rhombohedral LaNiCuGa (space group #160); PBEsol; energy of formation: -0.42 eV per atom
rhombohedral ZnHfO3 (space group #161); MACE-MPA-0+D3(BJ) (machine-learned potential); shear modulus (Hill average): 78.66 GPa; Young's modulus (Hill average): 195.5 GPa; elastic constant C11: 235.2 GPa; elastic constant C12: 71.89 GPa; elastic constant C13: 75.07 GPa; elastic constant C33: 224.9 GPa
trigonal Pt3Ag2Cu (space group #164); OFR2; calculated band gap: 0.00 eV
orthorhombic SnTe (space group #62), under an applied pressure of 3 GPa; r²SCAN+rVV10; calculated band gap: 0.00 eV [measured: SnTe (NaCl type, Fm-3m) at ambient pressure: band gap = 0.3 eV]
orthorhombic VWP2 (space group #44); r2SCAN; energy of formation: -0.68 eV per atom
Li2TaBiO6 (space group R3), +0.5% biaxial strain in the (0001) plane; PBEsol; volume: 11.1 Å³ per atom
tetragonal Ir3Ge (space group #140); rSCAN; density of states within about 0.4 eV of the Fermi level: 0.585 states/eV per atom
Hg2Zn3S4Se (space group Imm2); LDA; calculated smallest direct gap: 0.443 eV
AlB2-type TiB2; MS2; density of states within about 0.4 eV of the Fermi level: 0.142 states/eV per atom
cubic Fe2GaGe (space group #225); revTPSS; volume: 11.5 Å³ per atom
trigonal TiZr2MoN4 (space group #156); PET-OMat-S (machine-learned potential); energy of formation: -1.15 eV per atom
trigonal In2NP (space group #156), +1.5% biaxial strain parallel to (0001); vdW-DF3-opt2; volume: 20.9 Å³ per atom
PtPdAgGa (space group P4mm), on the lattice of PtPdAgAl; PBEsol; density of states within about 0.2 eV of the Fermi level: 0.259 states/eV per atom; mean Fermi velocity: 9.364 10⁵ m/s; Drude plasma energy (mean over directions): 6.752 eV; Drude plasma energy (in the basal plane): 6.257 eV; Drude plasma energy (along c): 7.647 eV; resistivity times mean free path, ρλ (mean over directions): 11.41 10⁻¹⁶ Ω m²
Rb2LaBiTe2S2 (space group P2/m); PET-OMAD-S (machine-learned potential); energy of formation: -1.10 eV per atom
tetragonal Ag2HgSnS4 (space group #121); PBEsol; bulk modulus: 62 GPa
orthorhombic CsTlInNbTe4 (space group #23); PBEsol (remark: without LO-TO splitting); top optical phonon: 269 cm⁻¹